Calculated properties

| Compound | Space group | System | Method | Remark | Result |
|---|---|---|---|---|---|
| hydroxylated (1̄11) face of monoclinic-phase HfO₂ bearing 2.3 terminal and 2.3 bridging OH groups per square nanometer | - | N atom (bonded to 2 H and C, and to Hf of the surface; donating an H bond to O) of intact adsorbed MeNH2, coverage 0.76 per nm² | r²SCAN ΔSCF on r²SCAN+rVV10 geometries | its lab check passed, but had no case like this | N 1s core ionization energy (relative to the vacuum level of the surface with no adsorbate, calibrated using one experimental peak) 404.71 eV |
| wurtzite AlN | P63mc | C on N's site next to a vacancy of Al, net spin 0 μB at charge -2 and 1 μB at charge -3, in a metastable form at charge -2 | DFT-r2SCAN | the pair isn't bound at some charges | offset ΔQ of the potential energy curve minima for charge states -2 and -3 1.21 amu^½ Å; largest shift in atomic position between the relaxed -2 and -3 charge states 0.14 Å |
| aqueous equilibrium [Ce(C6H4O2)2(H2O)4]⁻ ⇌ [Ce(C6H4O2)2(OH)(H2O)]²⁻ + 2 H2O + H⁺ | - | ligand, in any protonation state: catecholate | LC-ωPBE-D3(BJ)/SMD//B3LYP-D4 with no outer waters and a literature proton hydration energy | the same calculation in ωB97M-V/SMD missed its lab check; the method's mean absolute error on like measurements is 4.1 log units | acidity constant pK_a at 25 °C 12.8 |
| amorphous GaZnO_x (Ga/Zn = 1/2) | - | O atom (neighbours Ga at 1.85 Å (which has 4 O), Ga at 1.91 Å (3 O), Zn at 1.94 Å (4 O); 3.21 Å from the defect) at an O vacancy (charge 0; the missing O was bonded to 3 Ga; nearest metals Ga at 1.4 Å, Ga at 1.7 Å, Ga at 2.4 Å, Zn at 3.4 Å and Zn at 3.7 Å), 1 eV broadening, energy scale calibrated to ZnO's measured peak | LAK with a full core hole on r²SCAN geometries | not checked against measurements; a learned potential made the glass; includes a lasting rearrangement of the glass | peak absorption cross section at the oxygen K edge (1st peak out of 2) 1.03 Mb; maximum cross-section σ_max of O K-edge absorption peak 2 of 2 0.99 Mb |
| post-reaction complex of the silylation HfI₄ + SiH₂Cl₂ → Hf(SiHCl₂)I₃ + HI in the gas phase | - | singlet | PW6B95-D3(BJ)//ωB97X-D3(BJ) | not checked against measurements | 298 K enthalpy referenced to the isolated reactants 135.6 kJ/mol |
| bimolecular gas-phase exchange Hf(CH₃O)₄ + SiH₂Cl₂ → Hf(CH₃O)₃Cl + SiH₂ClOCH₃ | - | - | PW6B95-D3(BJ)//ωB97X-D3(BJ) | not checked against measurements | 298 K reaction enthalpy -50.8 kJ/mol |
| scandium at the coincidence-lattice interface of molybdenum (110) with the aluminum-terminated (0001) face of α-phase Al₂O₃ | - | one solute atom per 0.77 nm², matched at 11:4 surface cells, rotated by 7.1°, Al2O3 strained by 2.4% and -3.9% | DFT-r2SCAN | not checked against measurements; an idealized interface, with no sites tried inside the Al2O3; the cell's two interfaces act on each other across the thin layer | solute segregation energy to the lowest-energy site from a substitutional site in bulk Mo (negative if bound) -2.74 eV |
| SiHCl₃* → SiHCl₂* + Cl* on Ru/Si-terminated CsCl-type RuSi(110) with 12.3 O/nm² preadsorbed | - | 0.97 nm² cell | rev-vdW-DF2 | the layer has a lower arrangement that the search missed; the barrier may be too high, as the path starts above the reactants' lowest state; the surface itself rearranges; counts from the reactant's rearranged layer; the top may be too high, as its layer is in a higher form than the reactant's; the search may have missed a lower arrangement of the layer; may include a further rebuilding of the surface | dTS(Si-Cl), breaking bond 2.37 Å; magnitude of the TS imaginary frequency with the slab atoms held fixed 98 cm^-1; net adsorbate charge at the transition state from Bader analysis -0.28 e; ΔZPE‡ (forward) -0.03 eV |
| H abstraction from adsorbed Hacac, leaving acac* and H*, on the (110) surface of Al/Ru-terminated RuAl | - | Hacac: acetylacetone (enol), acac: acetylacetonate | rev-vdW-DF2 | this method missed its lab check | activation barrier relative to the adsorbed reactant 0.37 eV; transition-state energy referenced to the vapour-phase reactant -1.42 eV |
| initially bare Al(100), then modified (added Cl: 6.3 per nm²) | - | recoil ejection of AlCl from the surface, kick along the outward normal to the group fragment of 1 Al and 1 Cl as a whole with ligands that it shared with its neighbours, which has 7 Al-Al and 1 Cl-Al bonds to the surface and whose Al lies 5.03 Å below the highest atom, 1.27 nm² cell at 0 K, one trajectory after a recoil of 4.885 eV | r²SCAN molecular dynamics | - | force pulling the fragment of 1 Al and 1 Cl back (at 141.13 fs) 0.39 eV/Å; force pulling the fragment of 1 Al and 1 Cl back (at 176.19 fs) 0.28 eV/Å; force pulling the fragment of 1 Al and 1 Cl back (at 213.66 fs) 0.23 eV/Å; force pulling the fragment of 1 Al and 1 Cl back (at 261.85 fs) 0.12 eV/Å; force pulling the fragment of 1 Al and 1 Cl back (at 312.49 fs) 0.00 eV/Å |
| hydroxylated rutile SnO₂(110) (OH_t 4.7 nm⁻², OH_br 4.7 nm⁻²) | - | F atom (in F5W; bonded to W) of the adsorbed product of the step O-H* + WF6 → O-WF5* + HF, coverage 0.78 per nm² | r²SCAN ΔSCF on r²SCAN+rVV10 geometries | its lab check passed, but had no case like this; the product may have lower forms; less sure, as electrons probably drifted into a level that the hole pulls down | F 1s core ionization energy (relative to the vacuum level of the surface with no adsorbate, calibrated using one experimental peak) 690.28 eV |
| bixbyite indium oxide | Ia3̄, cubic | aluminum-aluminum pair (Al_In–Al_In), charge +1, spin 1/2, on the In site with 6 O at a mean 2.18 Å and the In site with 6 O at a mean 2.19 Å, about C1 symmetry, nucleus: Al with 5 O at 1.84 to 1.95 Å, part of the defect, 2.85 Å from the atom with the most spin | DFT-HSE06 | the isotropic part lacks core polarization | isotropic component of the aluminum-27 hyperfine interaction -2.96 MHz; ²⁷Al anisotropic hyperfine constant b (A∥ = a + 2b) 0.52 MHz |
| reaction Al(Me-amd)* → Al* + Me-amd* on Al-terminated NiAl(100) | - | Me-amd: N,N'-dimethylacetamidinate | harmonic transition-state theory on optB88-vdW//rev-vdW-DF2 | the same calculation in rev-vdW-DF2 missed its lab check on barriers | log10 of the forward rate constant in s⁻¹ at 200 °C 6.8; log10 of the forward rate constant in s⁻¹ at 300 °C 8.0; log10 of the forward rate constant in s⁻¹ at 400 °C 8.8; 300 °C reverse rate constant per site at unit coverages, log10(k/s⁻¹) 3.5 |
| In-Ga-Zn oxide (amorphous, 1:4:1 metal atomic ratio) | - | In atom (bonded to 6 O at 2.07 to 2.48 Å), defect-free, quenched sample 4 | LAK on r²SCAN geometries | such values missed their lab check, which had only other elements; a learned potential made the glass | ¹¹⁵In quadrupolar coupling constant C_Q 180 MHz |
| Nb | Im-3m | Sc on Nb's site at the 1/2⟨111⟩ screw dislocation, Burgers vector 1/2⟨111⟩, line along ⟨111⟩, one defect per 8.5 Å of line | DFT-PBEsol | - | bulk value of the shortest Sc bond length 2.89 Å; net charge on the scandium atom from Löwdin population analysis, in the bulk 0.32 e |
| InAl₃As₄ | P4̄3m, cubic | substitutional iridium impurity at the aluminum site, an ordered alloy | DFT-HSE06 | a charge may not be stable | maximum stable charge state 2 e |
| α-cristobalite SiO2(101) with 4.9 single silanols per nm² | - | band of the Si-O stretch of O bonded to Hf and Si (mixed with the Hf-O stretch of O bonded to Hf and Si; one mode per cell) at the reacting site before the step Hf-O-H* + SiH(NMe2)3 → Hf-O-SiH(NMe2)2* + HNMe2 (earlier: HfCl4 binds at O-H and loses Cl as HCl, then H2O replaces the grafted group's Cl with OH, releasing HCl (three times)), 1.6 nm² cell | r²SCAN+rVV10 | not checked against measurements | per-cell infrared absorption intensity for light polarized normal to the surface 380 km/mol |
| surface reaction cyclo[CH₂CH₂CH₂CH₂CH]* -> cyclo[CH₂CH₂CH₂CHCH]* + H* on the (001) face of η2-CuAl, Al/Cu-terminated, in the b < c < a setting | - | - | optB88-vdW//rev-vdW-DF2 | not checked against measurements | reaction energy for separately adsorbed reactants and products 0.06 eV |
| gaseous WO2(OH)2 | - | name: dihydroxodioxotungsten | binary-encounter-Bethe (BEB) theory on G0W0 levels//ωB97X-D3(BJ) | not checked against measurements | kiz (Maxwellian, Te = 2 eV) 1.2e-16 m³/s; kiz (Maxwellian, Te = 3 eV) 1.3e-15 m³/s; kiz (Maxwellian, Te = 5 eV) 1.1e-14 m³/s; kiz (Maxwellian, Te = 10 eV) 6.5e-14 m³/s |
| gaseous SiCl2(NHtBu) | - | name: (tert-butylamido)dichlorosilicon | binary-encounter-Bethe (BEB) theory on G0W0 levels//ωB97X-D3(BJ) | not checked against measurements | kiz (Maxwellian, Te = 2 eV) 5.7e-16 m³/s; kiz (Maxwellian, Te = 3 eV) 4.6e-15 m³/s; kiz (Maxwellian, Te = 5 eV) 3.1e-14 m³/s; kiz (Maxwellian, Te = 10 eV) 1.7e-13 m³/s |
| Si dangling bond with one Ge, one O and one Si neighbour near the interface of HfO₂/SiO₂ on (001)-oriented Si₀.₅Ge₀.₅ strained to Si | - | 0.4 Å into the Si0.5Ge0.5 from interface 4, the lower (001) face of Si0.5Ge0.5 against SiO2, total charge 0, reaction: among the atoms of Si• + HF, a step that breaks Hf-F and forms Si-F | DFT-HSE06 | one path at one site in one model; a more direct path may be much lower; not checked against measurements | transition-state energy, ETS, with the bare neutral dangling bond and HF in the gas phase as the energy zero -0.21 eV |
| amorphous In-Ga oxide (In:Ga = 1:5) | - | Ga atom (bonded to 5 O at 1.88 to 2.01 Å), defect-free, quenched sample 8 | r²SCAN with semicore states | such values missed their lab check; a learned potential made the glass; the sign means little, as η is near 1 | C_Q(⁷¹Ga) 14.1 MHz |
| silicon carbide (SiC) | F4̄3m, cubic | interstitial Al at the core of the pure-edge Lomer dislocation with C core atoms, Burgers vector 1/2⟨110⟩, line along ⟨110⟩, glide plane (001), core structure: 5/7 ring, one defect per 12.3 Å of line | HSE06 on r²SCAN geometries | the same calculation in r2SCAN missed its lab check in Si; the crystal between the cell's cores is strongly sheared | segregation energy to the dislocation for charge state +3, sign chosen so that positive means attraction 2.11 eV |
| wurtzite GaN | P63mc | P on N's site next to interstitial Ga, charge +3, Cs symmetry, local vibrational mode: the 2nd highest of 3, in a phonon gap | DFT-r2SCAN | - | kinetic energy distribution (KED) fraction for the P atom in the defect 0.67; fractional contribution to the mode kinetic energy from a Ga neighbour 2.25 Å away from the P of the defect 0.08; fraction of the mode's kinetic energy on a nearby N atom 0.06; fractional contribution to the mode kinetic energy from a Ga neighbour 2.42 Å away from the P of the defect 0.03; mode KE fraction on one Ga at 2.28 Å from defect P (higher of 2 values) 0.03; squared amplitude of the normalised mass-weighted eigenvector on a Ga atom 2.28 Å from the defect P, smaller of 2 such values 0.02 |
| aqueous silicon oxynitride etch step in which water breaks the Si-N bond of the model cluster Si(OSiH₃)(NH₂)₂-NHSiH₃ with the help of NH₃ | - | 3 further explicit waters, etchant at 1 mol/L, associative path | LC-ωPBE-D3(BJ)/SMD//B3LYP-D4 | this method missed its lab check; the change with temperature is unreliable; probably overstates the barrier, as another protonated group would leave first; ωB97M-V's Si-N barriers are far below those from measured etch rates | log10 of the pseudo-first-order Eyring rate constant per bond in s⁻¹ at 80 °C and 1 mol/L etchant 3.8 |
| argutite (germanium dioxide) | - | hydrogen-arsenic pair (Hᵢ–As_Ge), charge +1, spin 1/2, about C1 symmetry, nucleus: As with 6 O at 1.80 to 2.21 Å, part of the defect and with the most spin | r²SCAN on HSE06 geometries | this charge is never the stable one; the isotropic part lacks core polarization; in a test radical the isotropic part was over 25% off the all-electron value | Fermi contact hyperfine constant of ⁷⁵As 7024 MHz; ⁷⁵As anisotropic HFCC (A∥ − A_iso)/2 34.8 MHz |
| amorphous In-Ga-Zn oxide (In:Ga:Zn = 5:1:6) | - | Ga atom (bonded to 4 O; 3.55 Å from the defect) at interstitial H (charge +1; as a hydroxyl; nearest metals In at 2.4 Å, Zn at 2.5 Å, In at 2.6 Å, In at 2.7 Å and In at 3.0 Å) | DFT-r2SCAN | not checked against measurements; a learned potential made the glass; without the cell's charged background, about 0.2 eV higher per unit of positive charge; with the core hole its sign may differ | initial-state ΔBE(Ga 1s) vs. the Ga mean in the defect-free film 0.36 eV; defect-induced initial-state shift in the Ga 1s binding energy of the same atom 0.06 eV |
| Pt on Ta's site in amorphous Ru50Ta50 | - | mean over sites | DFT-r2SCAN | a learned potential made the glass | electrons lost by Pt according to Bader charge analysis -1.05 e; volume assigned to platinum by Bader partitioning of the charge density 19.5 Å³; μ(Pt) 0 Bohr magnetons; separation of the platinum atom from its closest neighbor 2.62 Å |
| Cu₂Al₃ | P3̄m1, trigonal | unsupported nanowire of diameter 0.74 nm with its axis along [21̄1̄0], made, 12 atoms per repeat, as Al7Cu5, 300 K, current along the wire | DFT-r2SCAN | not checked against measurements; partly reconstructed from the ideal cut | ballistic quantum conductance at ΔEF = -0.2 eV 4.04 G₀; ballistic quantum conductance at ΔEF = -0.1 eV 4.12 G₀; ballistic quantum conductance at ΔEF = +0.1 eV 5.96 G₀; ballistic quantum conductance at ΔEF = +0.2 eV 5.68 G₀ |
| H_O in the TiN(001)/a-ZrO₂/TiN(001) stack with 5.2 excess O per nm² | - | 1.9 Å from the electrode's outer plane at interface 1, at a site bonded to 1 Ti + 2 Zr, 8.6×10¹³ per cm² | LAK | one site in one model | Bader charge transfer from defect to electrode, in electrons gained by the electrode 0.37; Bader effective charge of the H atom (negative = electrons gained) -0.64 e |
| fluorinated ZnO(101̄0) surface of wurtzite, 11.9 F per nm² | - | Cl atom (in ClH2Si; bonded to Si) of reacted SiH2Cl2 (split into ClFH2Si (with F from the slab, with no bond to the surface) and Cl (on Zn)), coverage 0.75 per nm² | PBEsol ΔSCF on r²SCAN+rVV10 geometries | its lab check passed, but had no case like this; the surface is metastable, as it has a lower form; other products may be lower | Cl 2p3/2 core ionization energy (relative to the vacuum level of the surface with no adsorbate, calibrated using one experimental peak) 206.13 eV |
| gaseous SnF3(OH) | - | name: trifluoro(hydroxo)tin | G0W0@ωB97X-D3(BJ)//ωB97X-D3(BJ) | not checked against measurements | binding energy of the occupied level numbered 8 from the HOMO, degenerate sets counted once 32.1 eV; binding energy of the occupied level numbered 9 from the HOMO, degenerate sets counted once 36.7 eV |